Calculated properties

We ran DFT (r2SCAN) on Cu5 Eu1 Li3 in R32 and found that its net moment is 0.00 μB per atom. We ran r²SCANh on malayaite (CaSnSiO$_5$) and found that its net moment is 0.00 μB per atom. We ran DFT (r2SCAN) on Li2BaSe2 in I4/mmm and found that its density is 4.44 g/cm³, its energy above competing phases is 31 meV/atom and its cohesive energy is 3.83 eV/atom. We ran DFT (r2SCAN) on F2 Li1 Lu1 O1 in Pbcm and found that its energy of formation is -3.72 eV per atom. When Ta1 Te1 in R3m is calculated with DFT (r2SCAN), the energy of formation is -0.15 eV per atom. We ran DFT-PBE on K1 Li3 O4 Pb1 in P$\bar{1}$ and found that its density is 4.76 g/cm³, its energy above competing phases is -6 meV/atom and its cohesive energy is 3.88 eV/atom. We ran DFT-PBE on Ir9 V7 in I4/mmm and found that its calculated band gap is 0.00 eV. When Ca3 Ne1 O4 Tl2 in P$\bar{3}$m1 is calculated with r²SCAN+rVV10, the shear modulus is 19 GPa and the Young's modulus is 47 GPa. We ran r²SCAN+U on Ac2 Co1 Ni1 O6 in R$\bar{3}$ and found that its calculated least direct gap is 1.01 eV. When tetragonal BiCoO$_3$ in P4mm is calculated with r²SCAN+U+rVV10, the volume is 12.9 Å³ per atom. We ran DFT (r2SCAN) on K2(BF4)Cl in P-4m2 and found that its net moment is 0.00 μB per atom. We ran HSE06, on r²SCAN's cells on Li1 Na1 Rb2 Te2 in P$\bar{4}$m2 and found that its HSE06 gap's slope with pressure is 182.2 meV per GPa. When zabuyelite (Li$_2$CO$_3$) in C2/c is calculated with DFT (r2SCAN), the density is 2.12 g/cm³, the energy above competing phases is -230 meV/atom and the cohesive energy is 5.24 eV/atom. Experimentally, it has a density of 2.111 g/cm³ (given as specific gravity). We ran DFT (r2SCAN) on B4 La1 Ru4 in P4$_2$/n and found that its density is 8.54 g/cm³, its cohesive energy is 6.51 eV/atom and its states at Fermi level is 0.72 per eV per atom. We ran DFT (r2SCAN) on Ge1 Mo1 Si1 in P4/mmm (no spin) and found that its volume is 14.2 Å³ per atom. We ran r²SCAN+rVV10 on C2 F6 Na2 O4 Sb2 in C2/c and found that its energy of formation is -2.13 eV per atom. When Ba2 Cu1 Sb3 Zn2 in P6$_3$/mmc is calculated with hybrid DFT (HSE06), the density is 5.89 g/cm³ and the energy above competing phases is 21 meV/atom. We ran r²SCAN+rVV10 on Bi2 I1 Li1 O6 in R3 and found that its volume is 16.1 Å³ per atom. We ran hybrid DFT (HSE06) on SrPaTaO6 in P-6c2 and found that its calculated band gap is 5.25 eV. When Br3 Cs1 Ni1 in P6$_3$/mmc is calculated with DFT-PBE, the calculated band gap is 1.00 eV. When C14 VBe$_2$ in P6$_3$/mmc is calculated with DFT (r2SCAN), the shear modulus is 135.2 GPa and the Young's modulus is 314 GPa. We ran hybrid DFT (HSE06) on ReO3-type CaHfF$_6$ and found that its energy of formation is -4.05 eV per atom. When 1T-SiTe$_2$ is calculated with hybrid DFT (HSE06), the calculated band gap is 0.00 eV. We ran r²SCANh on PbS2O7 in C2/c and found that its calculated band gap is 6.18 eV. We ran hybrid DFT (HSE06) on Ba1 Bi1 Hf1 O6 Rb1 in F$\bar{4}$3m and found that its calculated band gap is 2.83 eV. We ran hybrid DFT (HSE06) on Al1 Cr1 F7 Tl1 in Pc and found that its calculated band gap is 4.44 eV. When Al1 H1 Pb1 Sr1 in P3m1 is calculated with hybrid DFT (HSE06), the energy of formation is -0.42 eV per atom. We ran DFT (r2SCAN) on As1 Bi1 K2 Pt1 in Amm2 and found that its density is 5.86 g/cm³ and its cohesive energy is 3.03 eV/atom. We ran r²SCAN+rVV10 on Re3Cl13 in P1 and found that its energy of formation is -0.82 eV per atom. When Os1 Ta2 W1 in Fm$\bar{3}$m is calculated with DFT-PBE, the net moment is 0.00 μB per atom. When Ba2MgBi6 in Fm-3m is calculated with r²SCAN+rVV10, the energy of formation is -0.47 eV per atom. When pavonite (AgBi$_3$S$_5$) is calculated with r²SCAN+D4, the density is 6.73 g/cm³ and the energy above competing phases is -3 meV/atom. In experiments on AgBi3S5 (C2/m), the density is 6.72 g/cm³ (calculated from measured unit cell, X-ray density).